Simulation summary

Task: estimate the r²SCAN with half a core hole result for an O atom (neighbours Ga at 1.75 Å (which has 3 O), In at 2.15 Å (5 O), In at 2.26 Å (7 O); 2.79 Å from the defect) at an O vacancy (charge +2; the missing O was bonded to 2 Ga; nearest metals Ga at 2.2 Å, Ga at 2.7 Å, Ga at 2.9 Å, In at 3.4 Å and In at 3.5 Å) in a-InGaO (In:Ga = 1:2) (broadened by 1 eV, energy scale aligned to the experimental peak of ZnO) (remark: such values missed their lab check; a learned potential made the glass).
Answer: peak energy of the O K-edge absorption (5th of 5 peaks) 546.1 eV

Q: What does r²SCAN with half a core hole give for an O atom (neighbours In at 2.06 Å (which has 5 O), In at 2.14 Å (5 O), In at 2.14 Å (5 O)) in a-InGaO (In:Ga = 3:1) (quenched, defect-free, sample ID 8, 1 eV broadening applied, energy calibrant: measured ZnO peak) (remark: such values missed their lab check; a learned potential made the glass)?
A: The peak energy of the O K-edge absorption (5th of 5 peaks) is 546.2 eV.

Task: estimate the r²SCAN with a full core hole result for an O atom (neighbours Ga at 1.88 Å (which has 4 O), In at 2.09 Å (5 O), In at 2.13 Å (5 O); 2.59 Å from the defect) at an O vacancy (charge +2; the missing O was bonded to 4 In; nearest metals In at 2.1 Å, In at 2.2 Å, In at 2.4 Å, In at 2.7 Å and In at 3.2 Å) in amorphous In-Ga oxide (In:Ga = 2:1) (1 eV broadening, energy scale calibrated to ZnO's measured peak) (remark: such values missed their lab check; a learned potential made the glass).
Answer: peak energy of the O K-edge absorption (5th of 5 peaks) 545.0 eV